Computed values

revTPSS run on Ba6As4BiSb (P31m) (remark: doubtful: it includes the strain energy of another functional's geometry) finished: formation energy referenced to the P-62m phases of Ba3As2Bi and Ba3As2Sb = 0.726 meV/atom